Computed values

DFT (r2SCAN) predicts that Pu2Pt3Si5 (space group Ibam) has a formation energy from the elements of -0.94 eV/atom.
DFT (r2SCAN) predicts that RuRhGaGe2 (space group No. 116) has a formation energy from the elements of -0.44 eV/atom.
DFT (r2SCAN) predicts that K2RuTaO6 (space group No. 225) has a formation energy from the elements of -2.16 eV/atom.
DFT (r2SCAN) gives FeB2 (space group No. 62) a formation energy from the elements of -0.14 eV/atom.
DFT (r2SCAN) predicts that Cd(OH)2 (space group Pmn21) has a formation energy from the elements of -1.14 eV/atom. When Cd(OH)2 (hexagonal, P-3m1) is measured, the formation enthalpy is -561 kJ/mol (298 K).
r2SCAN+U+rVV10 gives MnInI3 (space group P-6c2) a formation energy from the elements of -0.64 eV/atom.
DFT (r2SCAN) gives LuMn2C2 (space group No. 164) a formation energy from the elements of -0.28 eV/atom.
r2SCANh predicts that Ba2SrMoO6 (space group No. 14) has a formation energy from the elements of -2.85 eV/atom.
r2SCAN+U predicts that CuNi2O3 (space group No. 71) has a formation energy from the elements of -1.00 eV/atom.
DFT (r2SCAN) predicts that SrMgSiO4 (space group No. 19) has a formation energy from the elements of -3.15 eV/atom.
DFT (r2SCAN) predicts that TiGaGe (space group No. 43) (nonmagnetic calculation) has a formation energy from the elements of -0.34 eV/atom.
r2SCAN+rVV10 gives LiTaOF4 (space group C2) a formation energy from the elements of -3.40 eV/atom.
HSE06+D3 predicts that Li2ThN2 (space group P-3m1) has a formation energy from the elements of -1.25 eV/atom.
DFT (r2SCAN) predicts that KSr2Ga6 (space group No. 191) has a formation energy from the elements of -0.43 eV/atom.
DFT (PBE) predicts that TiTa3Nb2Sn2 (space group No. 25) has a formation energy from the elements of -0.12 eV/atom.
vdW-DF-cx predicts that SbAsTeS (space group P21/m) has a formation energy from the elements of -0.10 eV/atom.
DFT (r2SCAN) gives Tl3In3Se2S4 (space group No. 166) a formation energy from the elements of -0.68 eV/atom.
r2SCAN+U predicts that In2Cr2O7 (space group No. 82) has a formation energy from the elements of -1.93 eV/atom.
DFT (r2SCAN) gives Sr2MgOsO6 (space group No. 87) a formation energy from the elements of -2.47 eV/atom.
DFT (r2SCAN) predicts that hexagonal Laves phase YRu2 (nonmagnetic calculation) has a formation energy from the elements of -0.31 eV/atom.
rev-vdW-DF2 predicts that Ga2ZrI6 (space group P-31m) has a formation energy from the elements of -0.64 eV/atom.
hybrid DFT (HSE06) predicts that Zn2GeSe4 (space group I-42m) has a formation energy from the elements of -0.62 eV/atom.
DFT (r2SCAN) gives Ba2SnWO6 (space group No. 225) a formation energy from the elements of -2.47 eV/atom.
rev-vdW-DF2 gives Sn2SF2 (space group No. 44) a formation energy from the elements of -1.51 eV/atom.